(101)-oriented alpha-cristobalite SiO₂ with 4.9 Q3 Si-OH surface sites per nm², band of the Si-O stretch of O bonded to Hf and Si (mixed with the Hf-O stretch of O bonded to Hf and Si; one mode per cell) at the reacting site before the step Hf-O-H* + AlMe3 → Hf-O-AlMe2* + CH4 (earlier: HfCl4 binds at O-H and loses Cl as HCl, then H2O replaces the grafted group's Cl with OH, releasing HCl (three times)), in-plane cell area of 1.6 nm²; DFT-PBEsol (remark: not checked against measurements; rough, from few k-points); IR intensity per cell summed over both in-plane directions: 30 km/mol
H/Si(100)-(2×1) at 1 ML coverage (one H on each dimerized Si), band of the skeletal bend at Mo bonded to three N and Si (mixed with the skeletal bend at C bonded to three C and N; the higher in wavenumber of 2 such; 2 modes per cell) at the reacting site after the step Si-H* + Mo(NtBu)2(NMe2)2 → Si-Mo(NtBu)2(NMe2)* + HNMe2, in-plane cell area of 1.2 nm²; DFT-PBEsol (remark: not checked against measurements; the product may have lower forms; rough, from few k-points); IR intensity per cell summed over both in-plane directions: 1.1 km/mol